DFT results

With the study of a defect (r2SCAN+rVV10, along one configuration coordinate), we obtain for potassium substituting for zinc in monoclinic Zn2Cd2TeSe3 (C2, no. 5) a width of the defect's emission band at half its height, at 300 K of 0.35 eV and a defect's Huang-Rhys factor of 25.0. Calculations on gallium substituting for silicon in beta-Si3N4 (P63/m, no. 176) with the study of a defect (r2SCAN, along one configuration coordinate) yield a width of the defect's emission band at half its height, at 300 K of 0.60 eV and a defect's Huang-Rhys factor of 7.5. With the study of a defect (r2SCAN, along one configuration coordinate), we obtain for vanadium substituting for scandium in wolframite-type TaScO4 (P2/c, no. 13) a width of the defect's emission band at half its height, at 300 K of 0.69 eV and a defect's Huang-Rhys factor of 13.2. Calculations on antimony substituting for selenium in monoclinic HgMg2Se3 (Cc, no. 9) with the study of a defect (r2SCAN+rVV10, along one configuration coordinate) yield a width of the defect's emission band at half its height, at 300 K of 0.36 eV and a defect's Huang-Rhys factor of 16.6. Calculations on Cr on Cu's site in Cu3Ga3Te4Se2 (C2) with the study of a defect (r2SCAN+rVV10, along one configuration coordinate) yield a width of the defect's emission band at half its height, at 300 K of 0.17 eV and a defect's Huang-Rhys factor of 5.2. Calculations on carbon substituting for sulfur in monoclinic CdAg2SiTeS3 (Cm, no. 8) with the study of a defect (r2SCAN, along one configuration coordinate) yield a width of the defect's emission band at half its height, at 300 K of 0.26 eV and a defect's Huang-Rhys factor of 3.4. With the study of a defect (r2SCAN+rVV10, along one configuration coordinate), we obtain for arsenic substituting for selenium in tetragonal Cd2TeSe (P-4m2, no. 115) a width of the defect's emission band at half its height, at 300 K of 0.27 eV and a defect's Huang-Rhys factor of 15.9. With the study of a defect (r2SCAN, along one configuration coordinate), we obtain for bismuth substituting for vanadium in triclinic V2Ba2O7 (P-1, no. 2) a width of the defect's emission band at half its height, at 300 K of 0.67 eV and a defect's Huang-Rhys factor of 21.5. Calculations on arsenic substituting for tellurium in NiAs-type MgTe (P63/mmc, no. 194) with the study of a defect (r2SCAN+rVV10, along one configuration coordinate) yield a width of the defect's emission band at half its height, at 300 K of 0.36 eV and a defect's Huang-Rhys factor of 17.1. With the study of a defect (r2SCAN, along one configuration coordinate), we obtain for palladium substituting for aluminum in zinc-blende AlP a width of the defect's emission band at half its height, at 300 K of 0.23 eV and a defect's Huang-Rhys factor of 3.6. With the study of a defect (r2SCAN, along one configuration coordinate), we obtain for Sb on Si's site in MgBeSi2P4 (I-4) a width of the defect's emission band at half its height, at 300 K of 0.29 eV and a defect's Huang-Rhys factor of 7.0. With the study of a defect (r2SCAN, along one configuration coordinate), we obtain for Pd on Hf's site in Hf2(CN2)N2 (P-3m1) a width of the defect's emission band at half its height, at 300 K of 0.52 eV and a defect's Huang-Rhys factor of 11.1. With the study of a defect (r2SCAN, along one configuration coordinate), we obtain for chromium substituting for germanium in chalcopyrite MgGeP2 a width of the defect's emission band at half its height, at 300 K of 0.27 eV and a defect's Huang-Rhys factor of 7.1. Calculations on rubidium substituting for barium in NZP-type BaTi4P6O24 with the study of a defect (r2SCAN, along one configuration coordinate) yield a width of the defect's emission band at half its height, at 300 K of 0.79 eV and a defect's Huang-Rhys factor of 15.3. With the study of a defect (r2SCAN+rVV10, along one configuration coordinate), we obtain for thallium substituting for magnesium in cubic Cd3MgS4 (P-43m, no. 215) a width of the defect's emission band at half its height, at 300 K of 0.44 eV and a defect's Huang-Rhys factor of 22.1. With the study of a defect (r2SCAN, along one configuration coordinate), we obtain for tin substituting for niobium in rhombohedral Nb7TaLi8O24 (R3, no. 146) a width of the defect's emission band at half its height, at 300 K of 0.71 eV and a defect's Huang-Rhys factor of 24.0.